* SnTi4SiC2 in P-6m2, hexagonal: HISS calculated band gap 0.00 eV
* Ag5Mn in Cmmm, orthorhombic: MACE-MPA-0 (machine-learned potential) wavenumber of the lowest-lying optical phonon at the Brillouin zone centre (negative if imaginary) 84.99 cm^-1